Calculated properties

When In₂Al₂AsSb₃ (No. 25) is calculated with PET-OMat-S (machine-learned potential), the bulk modulus is 45 GPa.

We ran PET-MAD-S 1.6 (machine-learned potential) on SiGe₅P₈ (No. 9) and found that its bulk modulus is 48 GPa.

When NbRhSi (No. 216) is calculated with PBEsol, the bulk modulus is 203 GPa.

When ReVS₃Te (No. 156) is calculated with rVV10, the bulk modulus is 50 GPa.

When MgCu₂SnTe₄ (No. 82) is calculated with PET-MAD-S 1.6 (machine-learned potential), the bulk modulus is 45 GPa.

When Sn₄Ge₃Pb₂Si (No. 160) is calculated with PET-OMAD-S (machine-learned potential), the bulk modulus is 43 GPa.

We ran LDA on VAu (No. 51) and found that its bulk modulus is 220 GPa.

We ran LDA on Al₄P₃As (No. 38) and found that its bulk modulus is 85 GPa.